o-HfO2 (Pca21), vacancy–N defect pair (V(O)–N(O)), in its lowest form at each charge by r2SCAN (remark: the supercell may bias an open shell's anisotropy; not checked against measurements) -> slope of the formation energy with tensile biaxial strain in the (001) plane (charge 0) 36 meV/%, slope of the formation energy with tensile strain under uniaxial stress along [100] (charge 0) 17 meV/%